Calculated properties

Q: What does r²SCAN give for an orthorhombic KBaAsO4(210) slab (Pnma, No. 62) (O termination above O)?
A: The perpendicular relaxation of the outermost oxygen atoms away from the slab's central plane is -0.25 Å.

Task: estimate the r²SCAN result for an orthorhombic ScRuGe2(010) slab (Pbam, No. 55) (a half layer of Ru termination above 2 Sc).
Answer: perpendicular relaxation of the outermost ruthenium atoms away from the slab's central plane -0.17 Å

Q: What does r²SCAN give for a hexagonal YbHgSn(10-10) slab (P6_3mc, No. 186) (HgSn termination above 2 Yb)?
A: The perpendicular relaxation of the outermost mercury atoms away from the slab's central plane is 0.08 Å and the perpendicular relaxation of the outermost tin atoms away from the slab's central plane is 0.14 Å.

Q: What does r2SCAN+rVV10 give for an orthorhombic MoTe2(001) slab (Cmce, No. 64) (Te termination above Mo, pattern: 2 of 2 that end so)?
A: The perpendicular relaxation of the outermost tellurium atoms away from the slab's central plane is 0.00 Å.

Task: estimate the r²SCAN result for an orthorhombic NiRu2Ga3(110) slab (Cmmm, No. 65) (a half layer of Ni termination above Ga).
Answer: perpendicular relaxation of the outermost nickel atoms away from the slab's central plane -0.28 Å

Task: estimate the r²SCAN result for the (113) surface of Tb2CoGa8 (P4/mmm) (ending in 2 Ga over TbGa).
Answer: perpendicular relaxation of the outermost gallium atoms away from the slab's central plane 0.00 Å

Task: estimate the r²SCAN result for the (100) surface of Zr4Co2In4Sn (P2/m) (ending in half a plane of Sn over In).
Answer: perpendicular relaxation of the outermost tin atoms away from the slab's central plane 0.18 Å

Task: estimate the r²SCAN result for an orthorhombic Ti(010) slab (Fmmm, No. 69) (Ti termination above Ti).
Answer: perpendicular relaxation of the outermost titanium atoms away from the slab's central plane -0.11 Å